Calculations on Ba2Ag2AsSb (#187) with DFT (PBEsol) yield a shear modulus (Hill average) of 29.16 GPa, a Young's modulus (Hill average) of 72.76 GPa, an elastic constant C11 of 107.4 GPa, an elastic constant C12 of 39.87 GPa, an elastic constant C13 of 26.30 GPa and an elastic constant C33 of 58.01 GPa.
Calculations on CoPt5 (#65) with MEAM (force field) yield a shear modulus (Hill average) of 72.40 GPa, a Young's modulus (Hill average) of 199.2 GPa, a Poisson's ratio (Hill average) of 0.375, a longitudinal speed of sound in a polycrystal of 4.300 km/s, a transverse speed of sound in a polycrystal of 1.920 km/s and an elastic Debye temperature of 264.0 K.